Simulation summary

PBEsol predicts that Cu substituting for Si at the coincidence interface of tetragonal MoSi2(110) with β-Si3N4(0001) (one solute atom per 0.53 nm², matched at 3:1 surface cells, rotated by 29.9°, Si3N4 strained by 3.1% and 2.8%) (remark: not checked against measurements; an idealized interface, with no sites tried inside the Si3N4) has a segregation energy from a substitutional site in bulk MoSi2 (negative if bound) (most stable site) of 0.22 eV.

r2SCAN predicts that As on the Si site at the tetragonal MoSi$_2$(110)‖bcc Ta(110) coincidence interface (substituting for Si 1.2 Å from the interface plane, one solute atom per 1.06 nm², matched at 3:7 surface cells, rotated by 24.7°, Ta strained by 1.4% and -3.1%) (remark: not checked against measurements; an idealized interface, with no sites tried inside the Ta) has a segregation energy from a substitutional site in bulk MoSi2 (negative if bound) of -0.44 eV.

r2SCAN predicts that P substituted for Si at the coincidence interface of tetragonal MoSi$_2$(110) and the TiN(001) surface (substituting on the most compressed Si site, one solute atom per 1.06 nm², matched at 6:12 surface cells, rotated by 1.7°, TiN strained by 2.7% and -3.8%) (remark: not checked against measurements; an idealized interface, with no sites tried inside the TiN) has a segregation energy from a substitutional site in bulk MoSi2 (negative if bound) of -0.15 eV.

PBEsol gives P substituting for Si at the tetragonal MoSi$_2$(110)/Ta-terminated WC-type TaN(0001) coincidence interface (one solute atom per 0.71 nm², matched at 4:9 surface cells, rotated by 0.1°, TaN strained by 2.8% and 2.5%) (remark: not checked against measurements; an idealized interface, with no sites tried inside the TaN) a segregation energy from a substitutional site in bulk MoSi2 (negative if bound) (most stable site) of -0.41 eV.